r²SCAN+rVV10 gives nitrogen(III) fluoride (NF3) (P63mc) a formation energy from the elements of -0.57 eV atom⁻¹.
r²SCAN with the gap of HSE06, with independent particles predicts that LiScIrSb (F-43m) has an imaginary refractive index k of the film at 365 nm of 2.29 and an index of refraction of the film at 365 nm of 3.54.
r2SCAN meta-GGA predicts that RbSiAsTe (P63mc) has a volume per atom of 32.1 Å³ per atom.
r2SCAN meta-GGA predicts that Cu3O (P42/nnm) has a formation energy from the elements of -0.28 eV atom⁻¹.
G₀W₀@r²SCAN predicts that InSb2O6 (P-31m) has a quasiparticle band narrowing at the Fermi energy (G₀W₀ on top of r²SCAN) of -6 %, a r2SCAN+G0W0 occupied QP bandwidth of 3.49 eV and a quasiparticle renormalization factor Z at E_F from G₀W₀ on top of r²SCAN of 0.64.
r²SCAN+U gives the (0 2 1) facet of potassium cuprate(III) (KCuO2) (Pmmm) a surface energy σ of 0.35 J m-2.
phonons alone in r²SCAN, at 300 K gives Pd5InAs (P4/mmm) a mean free path of conduction electrons at 300 K with the r2SCAN meta-GGA of 28.9 nm.
HSE06 hybrid DFT gives KAl3GeAs2 (Ama2) a calculated smallest direct gap of 0.75 eV, a calculated E_g^SOC of 0.56 eV, a ρ of 3.21 g/cm^3 and an energy above the convex hull of competing phases of 64 meV atom⁻¹.
r²SCAN's bands fitted to HSE06's (with spin-orbit coupling) gives GaSnSbO6 (P42nm) (temperature: 300, bands: hse06, carriers: electrons, doping: 19) an input bandgap (HSE06+SOC) of 3.04 eV.
r2SCAN meta-GGA predicts that LiBa4Ge2ON5 (P1) has a shear modulus of 23 GPa and an elastic modulus of 63 GPa.
DFT (PBEsol) predicts that Nb3Tc4ZnSi (I4mm) has a ρ of 9.49 g/cm^3, an energy above the convex hull of competing phases of 90 meV atom⁻¹ and a total DOS at the Fermi energy of 0.45 per eV per atom.
HSE06 hybrid DFT predicts that Mg2AsI6F (P-1) has a calculated smallest direct gap of 3.25 eV, a calculated E_g^SOC of 3.05 eV, a ρ of 3.98 g/cm^3 and an energy above the convex hull of competing phases of 76 meV atom⁻¹.
r2SCAN meta-GGA predicts that YFe3 (R-3m) has a bulk modulus K of 109 GPa.
r2SCAN meta-GGA gives manganese difluoride (MnF2) (Fm-3m) a formation energy from the elements of -2.86 eV atom⁻¹. Experiment gives MnF2 (P42/mnm) a formation enthalpy of -189 kcal/mol (single crystal, 298 K).
perturbation theory (r²SCAN) gives Se8S (P1) (temperature: 600, bands: hse06, carriers: holes, doping: 19) an ε_inf specified in the AMSET settings of 7.5.
r2SCAN meta-GGA gives a BC2P(0 0 1) slab (I-42d) a surface energy σ of 3.00 J m-2.
HSE06 hybrid DFT gives Al4GeSiTe2 (Cm) a calculated band gap of 0.64 eV.
r2SCAN meta-GGA gives Ti2V2AlC3 MAX phase a calculated band gap of 0.00 eV.
r²SCAN+rVV10 predicts that Hg6CdAs4Br6 (Pa-3) has a magnetic moment per atom of 0.00 μB per atom.
r²SCAN+rVV10 gives HfTa2Sb (Cmcm) a magnetic moment per atom of 0.00 μB per atom.
PBEsol+U gives NaBa7Fe2Ti3Nb3O24 (R3m) a maximum longitudinal piezoelectric constant e_33 of 6.64 C/m², a largest d_33 over all crystal orientations of 38.6 pC/N, a piezoelectric voltage coefficient g_33 along the direction of its maximum of 31.0 mV m/N, a largest shear piezoelectric strain constant of 71.4 pC/N, a hydrostatic piezoelectric strain constant of 25.8 pC/N and a largest squared coupling factor of the longitudinal thickness mode of 16.3 %.
r²SCAN+rVV10 predicts that a HgIn2Te2(0 0 1) slab (P21/m) has a work function Φ of 4.45 eV.
r2SCAN meta-GGA predicts that Ga2Al3SeI9 (P3) has a magnetic moment per atom of 0.00 μB per atom.
r2SCAN meta-GGA predicts that the (110) surface of Li8Cr3Si6F6 (I4/mmm) has a work function Φ of 3.12 eV.